Relaxed structures from a DFT study of an As vacancy near the interface of HfO2 on GaAs(110)

They can include metastable forms and reference structures, such as a clean host or a free molecule. Learned potentials proposed many of the starting structures, and made any amorphous part.

A periodic cell (As47Ga48H4Hf39O78, charge -1), relaxed in r2SCAN:
216
Lattice="11.3358 0 0 0 12.0234 0 -0.0142 0.5917 27.5038" pbc="T T T"
As 7.054 0.121 0.021
Ga 8.221 2.276 0.122
As 1.261 0.114 0.315
As 6.895 4.373 0.294
As 1.335 4.046 0.449
Ga 2.847 2.06 0.516
Ga 8.703 10.384 0.509
Ga 8.512 6.157 0.647
Ga 2.67 10.159 0.587
As 1.291 8.085 0.722
As 7.355 8.319 0.665
Ga 2.636 6.036 0.813
Ga 5.855 0.201 2.241
As 9.828 2.182 2.209
Ga 0.038 0.236 2.428
Ga 5.667 4.17 2.447
As 4.323 10.244 2.386
As 4.295 2.12 2.527
Ga 11.331 4.084 2.492
As 4.33 6.212 2.519
Ga 5.716 8.242 2.525
As 9.957 6.134 2.587
As 9.968 10.26 2.585
Ga 11.26 8.202 2.722
Ga 8.522 2.163 4.323
As 7.075 0.182 4.396
As 1.496 4.151 4.443
Ga 2.888 10.242 4.434
As 1.458 0.214 4.453
As 7.072 4.142 4.461
Ga 8.482 6.148 4.549
Ga 2.876 6.188 4.524
As 7.114 8.197 4.525
Ga 8.503 10.232 4.549
Ga 2.954 2.158 4.638
As 1.483 8.21 4.572
As 9.981 2.182 6.323
Ga 5.663 0.241 6.429
Ga 0.08 4.165 6.442
Ga 0.055 0.192 6.482
Ga 5.652 4.108 6.497
As 4.286 6.166 6.522
As 9.97 6.177 6.499
Ga 5.649 8.208 6.492
As 4.262 10.232 6.46
As 9.962 10.203 6.529
Ga 0.049 8.196 6.57
As 4.189 2.163 6.79
Ga 8.573 2.19 8.321
As 7.149 0.197 8.372
As 7.138 4.162 8.434
As 1.409 0.183 8.54
As 1.484 4.161 8.454
Ga 8.495 6.202 8.471
As 1.502 8.185 8.547
As 7.069 8.207 8.482
Ga 2.865 10.246 8.511
Ga 8.516 10.185 8.527
Ga 2.894 6.157 8.57
Ga 2.793 2.144 9.228
Ga 5.746 0.736 10.331
As 9.981 2.211 10.345
Ga 5.721 3.654 10.417
Ga 0.014 4.256 10.367
As 4.366 6.012 10.525
As 9.899 6.214 10.458
Ga 0.068 8.143 10.534
Ga 5.615 8.243 10.468
As 9.962 10.126 10.52
As 4.31 10.431 10.466
Ga 11.302 12.164 10.537
Ga 2.822 2.111 12.059
As 7.302 12.214 12.202
Ga 8.546 2.28 12.303
As 1.483 4.194 12.303
Ga 8.353 6.219 12.349
As 7.051 4.167 12.435
Ga 2.766 10.235 12.412
As 1.5 8.114 12.546
As 6.987 8.227 12.48
Ga 8.536 10.112 12.492
Ga 3 6.114 12.599
As 1.343 12.213 12.594
Ga 5.646 12.111 13.875
Ga 11.325 4.495 14.148
As 10.062 2.332 14.244
As 4.216 2.065 14.26
As 9.664 6.243 14.399
Ga 11.201 8.188 14.389
As 4.129 10.229 14.383
Ga 5.658 4.115 14.466
Ga 5.608 8.239 14.527
Ga 11.153 12.212 14.599
As 9.812 10.18 14.663
As 4.286 6.156 14.755
H 8.985 2.364 15.312
O 1.151 5.064 15.429
O 6.456 11.716 15.565
H 6.541 8.492 15.758
O 7.002 4.113 15.935
O 0.401 8.024 16.31
O 0.07 0.707 16.512
Hf 4.356 11.94 16.548
Hf 8.315 5.61 16.707
Hf 1.561 6.273 16.813
O 8.652 7.912 17.201
O 9.06 3.829 17.294
Hf 10.23 9.084 17.302
O 3.076 1.231 17.393
O 5.835 1.221 17.419
O 6.527 6.303 17.42
Hf 7.212 11.63 17.351
O 2.726 10.779 17.46
Hf 10.382 2.333 17.609
Hf 6.91 2.881 17.597
O 3.233 7.514 17.617
O 8.52 1.321 17.68
O 2.876 4.936 17.72
O 5.354 10.539 17.734
O 5.077 3.795 17.834
O 8.96 10.674 17.789
O 0.237 5.551 18.047
Hf 4.627 5.96 17.982
Hf 1.298 12.212 18.036
O 1.073 2.482 18.187
Hf 3.201 3.035 18.367
Hf 3.703 9.322 18.453
O 8.713 5.962 18.723
O 0.051 10.442 18.663
Hf 7.42 7.581 18.906
O 10.622 7.957 19.045
O 10.805 0.954 19.12
O 5.276 7.777 19.215
O 7.232 11.808 19.466
O 7.149 3.238 19.645
Hf 10.54 5.95 19.629
Hf 9.315 11.711 19.573
O 10.414 3.482 19.668
O 2.147 9.096 19.848
O 7.688 9.291 19.866
O 1.94 0.697 19.963
O 4.343 2.152 20.027
O 2.248 3.754 20.049
O 4.916 5.242 19.968
O 4.208 10.381 20.199
Hf 0.709 2.424 20.421
Hf 0.154 9.176 20.356
Hf 6.28 10.493 20.638
O 7.249 6.837 20.815
Hf 8.772 3.405 20.914
O 8.924 1.262 20.959
Hf 5.526 3.467 20.954
O 0.663 6.391 21.041
O 10.118 10.621 21.073
Hf 3.49 0.601 21.231
O 9.4 5.298 21.22
Hf 5.257 6.81 21.244
O 3.283 7.077 21.438
Hf 2.258 5.172 21.552
O 5.421 12.114 21.608
O 10.042 8.052 21.68
Hf 3.118 9.174 21.724
O 5.285 8.839 21.868
O 0.166 1.285 22.075
O 0.886 3.702 22.112
O 7.215 4.346 22.111
O 4.102 4.286 22.237
O 1.135 8.929 22.221
O 7.534 10.866 22.33
O 2.893 1.875 22.58
Hf 8.175 6.271 22.568
O 3.053 11.067 22.557
O 5.929 2.323 22.7
Hf 9.195 9.585 22.737
Hf 9.668 0.898 22.848
O 9.32 2.994 22.84
Hf 0.201 7.256 23.061
O 5.865 6.513 23.17
O 7.737 8.278 23.331
O 1.779 5.894 23.38
Hf 6.257 12.281 23.399
O 9.992 6.058 23.61
Hf 0.948 2.422 23.742
O 10.034 11.149 23.795
Hf 5.795 8.651 23.906
O 3.526 8.829 23.937
O 7.912 1.142 24.039
Hf 4.225 3.05 23.953
Hf 7.602 3.189 24.003
O 10.251 8.606 24.184
O 5.537 10.607 24.293
O 4.587 0.961 24.486
O 7.809 5.335 24.475
O 10.713 1.456 24.604
Hf 3.412 11.385 24.552
O 1.718 12.447 24.66
O 2.43 3.213 24.843
O 4.008 5.048 24.785
O 0.184 4.23 24.897
O 5.921 3.534 25.009
Hf 5.822 5.686 25.2
O 0.883 7.283 25.165
Hf 2.035 5.256 25.295
O 0.957 9.883 25.327
Hf 9.815 5.097 25.375
Hf 11.302 11.681 25.402
O 5.687 7.626 25.56
Hf 2.55 8.545 25.671
O 8.814 3.381 25.776
Hf 10.73 8.585 26.091
O 3.418 10.322 26.308
O 3.112 6.775 26.423
O 9.744 6.787 26.569
O 10.014 10.442 26.606
H 3.904 2.646 26.876
H 6.441 8.886 26.972

A periodic cell (As47Ga48H4Hf39O78, charge -1), relaxed in r2SCAN:
216
Lattice="11.3358 0 0 0 12.0234 0 -0.0142 0.5917 27.5038" pbc="T T T"
As 7.081 0.125 0.002
Ga 8.245 2.279 0.129
As 1.288 0.118 0.318
As 6.922 4.382 0.284
Ga 2.876 2.064 0.493
As 1.365 4.053 0.452
Ga 8.725 10.391 0.513
Ga 8.533 6.167 0.648
Ga 2.7 10.165 0.588
As 1.326 8.09 0.712
As 7.375 8.329 0.668
Ga 2.669 6.041 0.812
Ga 5.881 0.204 2.219
As 9.863 2.189 2.21
Ga 0.073 0.244 2.439
Ga 5.693 4.181 2.432
As 4.348 10.252 2.391
As 4.325 2.128 2.497
Ga 0.025 4.093 2.499
As 4.358 6.221 2.522
Ga 5.747 8.252 2.54
As 9.995 6.148 2.571
As 10.009 10.264 2.572
Ga 11.298 8.21 2.709
As 7.133 0.177 4.346
Ga 8.572 2.168 4.333
As 7.135 4.163 4.41
Ga 2.909 10.256 4.442
As 1.471 0.228 4.483
As 1.505 4.163 4.464
Ga 2.898 6.196 4.526
Ga 8.529 6.161 4.532
As 7.154 8.21 4.536
Ga 8.557 10.243 4.539
Ga 2.959 2.172 4.582
As 1.505 8.221 4.565
Ga 5.748 0.194 6.366
As 9.984 2.196 6.371
Ga 5.747 4.176 6.433
Ga 0.138 4.156 6.523
As 4.298 6.18 6.529
As 9.999 6.165 6.487
Ga 0.018 8.206 6.527
Ga 5.67 8.217 6.5
As 4.272 10.234 6.473
As 10.008 10.249 6.52
Ga 0.135 0.241 6.585
As 4.36 2.182 6.616
Ga 8.506 2.187 8.343
As 7.123 12.177 8.377
As 1.656 4.022 8.469
As 7.11 4.204 8.452
Ga 2.796 6.177 8.523
Ga 8.526 6.193 8.452
As 1.421 8.194 8.503
As 7.109 8.213 8.486
Ga 2.763 10.247 8.474
Ga 8.554 10.199 8.499
As 1.624 0.38 8.582
Ga 3.802 2.201 9.113
Ga 5.322 0.311 10.114
Ga 5.285 4.064 10.191
As 9.945 2.194 10.345
Ga 0.069 4.166 10.283
As 9.927 6.148 10.457
As 4.235 6.263 10.515
Ga 0.021 8.137 10.519
Ga 5.63 8.248 10.454
As 4.162 10.183 10.468
As 9.996 10.179 10.511
Ga 0.041 12.224 10.452
As 7.082 12.203 12.026
Ga 8.369 2.252 12.199
As 6.841 4.139 12.26
As 1.501 4.19 12.32
Ga 8.281 6.14 12.287
As 7.005 8.22 12.447
Ga 8.474 10.177 12.423
Ga 2.727 10.178 12.485
Ga 2.975 6.166 12.637
As 1.407 8.103 12.578
As 1.278 12.168 12.656
Ga 2.584 2.141 13.026
Ga 5.645 12.02 13.881
Ga 11.256 4.464 14.134
As 9.918 2.31 14.16
As 9.588 6.199 14.359
Ga 11.089 8.176 14.381
As 4.108 10.199 14.436
Ga 5.702 4.197 14.45
Ga 5.64 8.239 14.503
As 4.383 2.059 14.554
Ga 11.027 12.202 14.63
As 9.691 10.176 14.67
As 4.277 6.181 14.768
H 8.917 2.401 15.291
O 1.079 5.002 15.442
O 6.474 11.697 15.565
H 6.574 8.475 15.734
O 7.004 4.126 15.923
O 0.352 7.991 16.286
O 0.05 0.736 16.508
Hf 4.359 11.931 16.599
Hf 8.308 5.613 16.712
Hf 1.536 6.242 16.793
O 8.643 7.9 17.2
O 9.048 3.826 17.294
Hf 10.221 9.072 17.306
O 3.067 1.207 17.437
O 5.847 1.202 17.448
O 6.515 6.298 17.422
Hf 7.226 11.619 17.355
O 2.724 10.766 17.48
Hf 10.374 2.336 17.632
Hf 6.908 2.878 17.598
O 3.208 7.497 17.621
O 8.518 1.319 17.679
O 2.871 4.917 17.687
O 5.079 3.787 17.839
O 5.369 10.52 17.755
O 8.97 10.669 17.811
Hf 4.615 5.954 17.985
Hf 1.281 12.203 18.045
O 0.238 5.546 18.059
O 1.068 2.474 18.196
Hf 3.196 3.029 18.371
Hf 3.696 9.301 18.464
O 8.709 5.959 18.729
O 0.067 10.429 18.657
Hf 7.408 7.574 18.913
O 10.614 7.955 19.046
O 10.798 0.945 19.128
O 5.263 7.768 19.214
O 7.235 11.804 19.472
O 7.15 3.232 19.642
Hf 10.535 5.954 19.637
Hf 9.307 11.708 19.596
O 10.408 3.472 19.669
O 2.149 9.077 19.854
O 7.681 9.284 19.863
O 1.927 0.684 19.972
O 4.338 2.148 20.028
O 2.246 3.756 20.046
O 4.908 5.239 19.963
O 4.2 10.373 20.205
Hf 0.71 2.421 20.429
Hf 0.158 9.168 20.358
Hf 6.274 10.486 20.635
O 7.243 6.831 20.817
Hf 8.768 3.404 20.922
O 8.92 1.261 20.972
Hf 5.524 3.461 20.952
O 0.664 6.396 21.039
O 10.126 10.613 21.077
Hf 3.485 0.597 21.233
O 9.403 5.296 21.224
Hf 5.252 6.795 21.256
O 3.281 7.074 21.443
Hf 2.255 5.173 21.554
O 5.418 12.111 21.604
O 10.042 8.049 21.683
Hf 3.122 9.171 21.733
O 5.289 8.829 21.865
O 0.165 1.287 22.081
O 0.883 3.703 22.11
O 7.214 4.346 22.11
O 4.107 4.294 22.232
O 1.136 8.93 22.223
O 7.537 10.862 22.325
O 2.893 1.879 22.574
Hf 8.176 6.273 22.573
O 3.052 11.066 22.562
O 5.927 2.323 22.694
Hf 9.201 9.584 22.743
O 9.324 2.999 22.845
Hf 9.67 0.9 22.861
Hf 0.206 7.258 23.066
O 5.87 6.512 23.176
O 7.744 8.277 23.331
O 1.778 5.89 23.38
Hf 6.258 12.282 23.394
O 9.995 6.06 23.611
Hf 0.948 2.427 23.748
O 10.037 11.151 23.801
Hf 5.799 8.653 23.906
O 3.537 8.82 23.932
O 7.912 1.144 24.039
Hf 4.229 3.054 23.952
Hf 7.607 3.191 24.011
O 10.262 8.608 24.187
O 5.538 10.61 24.286
O 4.591 0.965 24.482
O 7.812 5.339 24.475
O 10.714 1.458 24.612
Hf 3.412 11.393 24.555
O 1.724 12.462 24.659
O 2.433 3.22 24.837
O 4.015 5.05 24.78
O 0.188 4.234 24.902
O 5.924 3.536 25.008
Hf 5.826 5.69 25.207
O 0.9 7.289 25.164
Hf 2.044 5.26 25.299
O 0.977 9.893 25.318
Hf 9.819 5.102 25.377
Hf 11.314 11.684 25.407
O 5.7 7.632 25.561
Hf 2.567 8.548 25.675
O 8.822 3.382 25.77
Hf 10.751 8.588 26.095
O 3.441 10.326 26.303
O 3.135 6.776 26.416
O 9.762 6.795 26.565
O 10.036 10.443 26.607
H 3.921 2.65 26.842
H 6.458 8.901 26.978

A periodic cell (As47Ga48H4Hf39O78, charge -1), relaxed in r2SCAN:
216
Lattice="11.3358 0 0 0 12.0234 0 -0.0142 0.5917 27.5038" pbc="T T T"
As 7.05 0.152 0.034
Ga 8.217 2.303 0.128
As 1.258 0.139 0.316
As 6.898 4.407 0.275
As 1.333 4.08 0.44
Ga 2.842 2.085 0.455
Ga 8.699 10.411 0.51
Ga 8.498 6.201 0.625
Ga 2.671 10.183 0.582
As 1.3 8.112 0.719
As 7.334 8.362 0.659
Ga 2.644 6.064 0.809
As 9.825 2.227 2.214
Ga 5.849 0.244 2.252
Ga 0.033 0.281 2.431
As 4.297 2.178 2.442
Ga 5.663 4.234 2.414
As 4.308 10.297 2.397
Ga 11.309 4.147 2.47
As 4.322 6.273 2.527
Ga 5.715 8.307 2.54
As 9.952 6.206 2.556
As 9.966 10.31 2.585
Ga 11.265 8.261 2.709
Ga 8.532 2.216 4.339
As 7.073 0.246 4.414
As 1.451 4.229 4.426
As 7.111 4.227 4.389
Ga 2.872 10.314 4.447
As 1.432 0.287 4.473
Ga 2.908 2.239 4.479
Ga 8.484 6.241 4.513
Ga 2.844 6.269 4.522
As 7.124 8.29 4.536
As 1.442 8.295 4.591
Ga 8.528 10.33 4.57
As 9.916 2.251 6.398
Ga 0.022 4.245 6.431
Ga 5.715 4.245 6.395
Ga 5.691 0.272 6.469
As 4.288 2.272 6.484
As 4.274 6.256 6.505
As 9.935 6.264 6.478
Ga 5.658 8.284 6.507
As 4.248 10.296 6.476
Ga 0.118 0.34 6.585
Ga 11.294 8.317 6.571
As 9.931 10.376 6.6
Ga 8.449 2.216 8.404
As 7.069 4.242 8.42
As 1.471 4.29 8.399
Ga 8.496 6.239 8.474
Ga 2.806 6.332 8.506
As 1.402 8.322 8.524
As 7.094 8.275 8.497
Ga 2.814 10.347 8.505
As 6.894 0.303 8.603
As 1.623 0.468 8.612
Ga 8.431 10.339 8.598
Ga 3.278 2.604 8.732
Ga 5.226 3.996 10.094
As 9.961 2.223 10.357
Ga 0.098 4.198 10.397
Ga 0.07 0.231 10.546
As 4.23 6.24 10.495
As 9.915 6.159 10.464
Ga 0.002 8.158 10.543
Ga 5.647 8.245 10.475
As 4.165 10.197 10.522
As 9.988 10.218 10.528
Ga 5.213 0.42 10.698
Ga 8.407 2.264 12.235
As 6.8 4.088 12.238
As 7.218 12.16 12.182
Ga 3.291 1.759 12.339
As 1.699 3.938 12.254
Ga 8.273 6.093 12.304
As 7.019 8.187 12.476
Ga 2.684 10.094 12.513
Ga 8.539 10.106 12.498
Ga 2.953 6.035 12.614
As 1.412 8.004 12.577
As 1.4 12.166 12.644
Ga 5.719 12.047 13.986
Ga 0.089 4.335 14.05
As 10 2.256 14.156
As 9.669 6.055 14.319
Ga 11.101 8.079 14.378
As 4.145 10.184 14.419
Ga 5.685 4.089 14.466
Ga 5.623 8.196 14.521
As 4.334 1.994 14.582
Ga 11.144 12.166 14.603
As 4.284 6.12 14.741
As 9.79 10.133 14.675
H 9.042 2.364 15.327
O 1.135 4.984 15.395
O 6.519 11.568 15.623
H 6.567 8.406 15.75
O 7.026 4.086 15.921
O 0.368 7.939 16.284
O 0.081 0.697 16.509
Hf 4.375 11.886 16.607
Hf 8.331 5.567 16.691
Hf 1.567 6.206 16.769
O 8.664 7.861 17.177
O 9.068 3.787 17.289
Hf 10.238 9.034 17.297
O 5.877 1.164 17.446
O 6.534 6.258 17.414
Hf 7.236 11.572 17.41
O 3.098 1.159 17.474
O 2.734 10.722 17.477
Hf 10.397 2.298 17.618
Hf 6.927 2.842 17.596
O 3.224 7.462 17.611
O 8.548 1.28 17.706
O 2.891 4.882 17.682
O 5.099 3.75 17.842
O 5.378 10.489 17.814
O 8.991 10.629 17.829
O 0.257 5.508 18.031
Hf 4.632 5.92 17.974
Hf 1.304 12.169 18.051
O 1.091 2.449 18.192
Hf 3.211 2.998 18.373
Hf 3.701 9.262 18.471
O 8.728 5.922 18.713
O 0.086 10.4 18.664
Hf 7.423 7.536 18.893
O 10.62 7.918 19.041
O 10.827 0.927 19.132
O 5.27 7.73 19.208
O 7.265 11.79 19.514
O 7.163 3.207 19.645
Hf 10.556 5.907 19.612
Hf 9.337 11.695 19.595
O 10.427 3.458 19.667
O 7.656 9.25 19.843
O 2.154 9.034 19.856
O 1.934 0.66 19.983
O 4.346 2.126 20.038
O 2.257 3.738 20.046
O 4.912 5.213 19.961
O 4.187 10.351 20.221
Hf 0.723 2.401 20.427
Hf 0.163 9.131 20.352
Hf 6.269 10.461 20.63
O 7.253 6.803 20.804
Hf 5.535 3.443 20.947
Hf 8.782 3.39 20.918
O 8.946 1.251 20.974
O 0.67 6.383 21.027
O 10.131 10.585 21.074
Hf 3.489 0.577 21.241
O 9.417 5.28 21.216
Hf 5.261 6.779 21.242
O 3.291 7.055 21.448
Hf 2.262 5.16 21.548
O 5.42 12.091 21.607
O 10.038 8.029 21.687
Hf 3.123 9.152 21.738
O 5.293 8.812 21.863
O 0.173 1.276 22.088
O 0.889 3.693 22.108
O 7.223 4.331 22.106
O 4.113 4.277 22.233
O 1.136 8.915 22.225
O 7.531 10.835 22.332
O 2.896 1.863 22.583
Hf 8.189 6.261 22.56
O 3.052 11.05 22.575
O 5.936 2.309 22.697
Hf 9.204 9.575 22.739
O 9.328 2.991 22.849
Hf 9.675 0.897 22.865
Hf 0.204 7.245 23.061
O 5.876 6.5 23.167
O 7.75 8.26 23.326
O 1.776 5.885 23.375
Hf 6.264 12.265 23.392
O 9.999 6.047 23.612
Hf 0.948 2.423 23.746
O 10.038 11.145 23.801
Hf 5.809 8.645 23.899
O 3.539 8.803 23.936
O 7.914 1.133 24.043
Hf 4.229 3.047 23.95
Hf 7.604 3.182 24.002
O 10.26 8.6 24.186
O 5.537 10.599 24.294
O 4.6 0.961 24.486
O 7.818 5.326 24.467
O 10.714 1.457 24.616
Hf 3.416 11.397 24.558
O 1.722 12.457 24.674
O 2.432 3.223 24.829
O 4.011 5.053 24.782
O 0.186 4.229 24.904
O 5.924 3.535 25.005
Hf 5.828 5.688 25.187
O 0.893 7.285 25.165
Hf 2.039 5.263 25.291
O 0.963 9.89 25.324
Hf 9.816 5.098 25.38
Hf 11.306 11.684 25.409
O 5.711 7.626 25.555
Hf 2.558 8.55 25.667
O 8.815 3.382 25.784
Hf 10.738 8.592 26.091
O 3.425 10.33 26.308
O 3.126 6.787 26.423
O 9.74 6.803 26.561
O 10.016 10.447 26.613
H 3.884 2.663 26.802
H 6.407 8.956 26.976

A periodic cell (As47Ga48H4Hf39O78, charge -1), relaxed in r2SCAN:
216
Lattice="11.3358 0 0 0 12.0234 0 -0.0142 0.5917 27.5038" pbc="T T T"
Ga 8.222 2.273 0.118
As 1.252 0.102 0.301
As 6.9 4.376 0.286
Ga 2.834 2.05 0.423
As 1.317 4.044 0.428
Ga 8.697 10.378 0.493
Ga 8.501 6.169 0.635
Ga 2.669 10.153 0.585
As 1.293 8.082 0.717
As 7.336 8.324 0.659
Ga 2.627 6.028 0.805
Ga 5.851 0.183 2.194
As 9.821 2.179 2.196
Ga 0.021 0.223 2.409
As 4.298 2.114 2.396
Ga 5.658 4.174 2.424
As 4.315 10.237 2.385
Ga 11.307 4.094 2.472
As 4.308 6.206 2.518
Ga 5.703 8.229 2.524
As 9.947 6.144 2.569
As 9.959 10.246 2.567
Ga 11.259 8.201 2.711
As 7.087 0.161 4.336
Ga 8.518 2.155 4.311
As 1.425 0.206 4.429
Ga 2.909 2.164 4.425
As 7.077 4.142 4.429
As 1.465 4.159 4.418
Ga 2.875 10.241 4.434
Ga 8.491 6.135 4.54
Ga 2.849 6.196 4.523
As 7.098 8.173 4.522
Ga 8.483 10.202 4.521
As 1.45 8.223 4.583
As 9.947 2.183 6.332
Ga 5.699 0.204 6.359
Ga 11.315 0.16 6.444
As 4.253 2.168 6.438
Ga 0.105 4.129 6.47
Ga 5.678 4.162 6.466
As 4.268 6.177 6.517
As 9.973 6.152 6.5
Ga 5.646 8.217 6.504
As 4.243 10.229 6.464
As 9.859 10.207 6.548
Ga 11.323 8.201 6.575
Ga 8.501 2.216 8.316
As 6.964 0.318 8.444
As 1.584 4.011 8.456
As 7.102 4.218 8.458
Ga 8.501 6.224 8.471
As 1.453 8.118 8.534
As 7.054 8.232 8.511
Ga 2.829 10.159 8.528
As 1.349 12.115 8.462
Ga 3.018 1.871 8.587
Ga 2.875 6.099 8.565
Ga 8.406 10.283 8.58
Ga 5.107 1.313 9.958
Ga 0.052 4.144 10.337
As 9.915 2.203 10.356
Ga 5.678 3.82 10.501
As 4.345 6.06 10.535
As 9.94 6.161 10.459
Ga 0.032 8.146 10.529
Ga 5.555 8.28 10.481
As 9.947 10.17 10.533
As 4.27 10.43 10.462
Ga 11.302 12.219 10.503
As 7.106 12.247 11.991
Ga 8.45 2.212 12.318
As 1.516 4.188 12.331
Ga 8.382 6.247 12.358
Ga 2.789 10.184 12.401
As 7.087 4.21 12.472
As 7.003 8.257 12.455
Ga 8.457 10.235 12.479
Ga 3.015 6.148 12.617
As 1.464 8.111 12.557
As 1.311 12.16 12.637
Ga 2.615 2.138 13.016
Ga 5.699 12.026 13.862
As 10.026 2.326 14.234
Ga 11.306 4.495 14.165
As 9.674 6.256 14.414
Ga 11.19 8.203 14.404
As 4.114 10.231 14.409
As 4.416 2.072 14.545
Ga 5.721 4.224 14.502
Ga 5.644 8.267 14.515
Ga 11.086 12.196 14.641
As 9.759 10.172 14.677
As 4.285 6.202 14.773
H 8.983 2.398 15.329
O 1.155 5.031 15.443
O 6.49 11.693 15.571
H 6.57 8.498 15.755
O 7.03 4.141 15.963
O 0.42 8.026 16.319
O 0.092 0.708 16.522
Hf 4.386 11.934 16.583
Hf 8.341 5.623 16.733
Hf 1.577 6.262 16.812
O 8.673 7.908 17.215
O 9.08 3.832 17.311
Hf 10.252 9.082 17.313
O 3.1 1.208 17.441
O 5.875 1.21 17.445
O 6.543 6.314 17.435
Hf 7.243 11.624 17.359
O 2.748 10.766 17.476
Hf 10.405 2.337 17.625
Hf 6.938 2.881 17.617
O 3.246 7.503 17.638
O 8.548 1.32 17.69
O 2.901 4.928 17.709
O 5.389 10.527 17.759
O 8.986 10.669 17.815
O 5.105 3.793 17.853
Hf 4.647 5.958 18.002
O 0.256 5.554 18.055
Hf 1.315 12.2 18.052
O 1.095 2.48 18.193
Hf 3.224 3.031 18.376
Hf 3.722 9.313 18.469
O 8.729 5.965 18.745
O 0.082 10.437 18.668
Hf 7.437 7.587 18.925
O 10.825 0.954 19.131
O 10.64 7.956 19.053
O 5.293 7.779 19.23
O 7.254 11.808 19.476
Hf 10.561 5.951 19.64
Hf 9.332 11.717 19.59
O 7.17 3.237 19.657
O 10.434 3.481 19.675
O 2.166 9.088 19.859
O 7.708 9.29 19.89
O 1.95 0.689 19.979
O 4.361 2.15 20.037
O 4.927 5.244 19.98
O 2.27 3.756 20.051
O 4.219 10.382 20.211
Hf 0.731 2.423 20.428
Hf 0.173 9.174 20.364
Hf 6.293 10.497 20.642
O 7.263 6.833 20.826
Hf 8.793 3.408 20.926
O 8.936 1.266 20.968
Hf 5.542 3.465 20.965
O 0.683 6.396 21.044
O 10.138 10.62 21.079
Hf 3.504 0.6 21.239
O 9.421 5.299 21.232
Hf 5.272 6.811 21.257
O 3.298 7.077 21.447
Hf 2.277 5.173 21.556
O 5.435 12.114 21.617
O 10.056 8.049 21.681
Hf 3.134 9.174 21.736
O 5.3 8.839 21.877
O 0.172 1.289 22.078
O 0.897 3.707 22.108
O 7.231 4.346 22.119
O 4.117 4.286 22.245
O 1.149 8.93 22.229
O 7.548 10.869 22.337
O 2.901 1.877 22.579
Hf 8.19 6.271 22.58
O 3.065 11.067 22.566
O 5.941 2.323 22.706
Hf 9.207 9.584 22.736
Hf 9.675 0.896 22.857
O 9.336 2.996 22.85
Hf 0.213 7.257 23.064
O 5.88 6.512 23.178
O 7.751 8.277 23.338
O 1.791 5.897 23.38
Hf 6.269 12.279 23.409
O 10.003 6.062 23.621
Hf 0.947 2.428 23.74
O 10.041 11.148 23.796
Hf 5.808 8.652 23.914
O 3.54 8.826 23.941
O 7.924 1.144 24.045
Hf 4.233 3.048 23.962
Hf 7.613 3.19 24.009
O 10.265 8.608 24.181
O 5.548 10.607 24.302
O 4.595 0.961 24.488
O 7.822 5.335 24.483
O 10.719 1.454 24.609
Hf 3.418 11.388 24.559
O 1.727 12.451 24.662
O 2.429 3.225 24.825
O 4.018 5.046 24.794
O 0.188 4.229 24.889
O 5.933 3.534 25.013
Hf 5.83 5.685 25.206
O 0.892 7.282 25.166
Hf 2.041 5.26 25.292
O 0.97 9.884 25.326
Hf 9.825 5.097 25.384
Hf 11.313 11.679 25.402
O 5.693 7.625 25.565
Hf 2.56 8.545 25.673
O 8.825 3.381 25.782
Hf 10.738 8.584 26.09
O 3.428 10.32 26.311
O 3.12 6.775 26.424
O 9.744 6.797 26.568
O 10.016 10.436 26.6
H 3.865 2.623 26.761
H 6.415 8.895 26.972
As 7.045 0.707 27.489
